First-principles data

| Compound | Symmetry | System | Method | Remark | Result |
|---|---|---|---|---|---|
| Hg3STe2 | P3m1 | neutral Hg-on-S antisite, 24-atom cell | HSE06 | - | theoretical gap between filled and empty levels 0.114 eV |
| Ge23AsSi8 | P3m1 | - | PBEsol | - | theoretical gap between filled and empty levels 0.000 eV |
| hexagonal InN | - | Pb-for-In substitution, substituted fraction x = 1/18 | PBEsol | - | theoretical gap between filled and empty levels 0.000 eV |
| SiGe3N4O2 | P1 | neutral N monovacancy (site 1 of 4), 30-atom supercell | HSE06@PBE | doubtful | theoretical gap between filled and empty levels 1.201 eV; net spin moment of the cell 1 μB |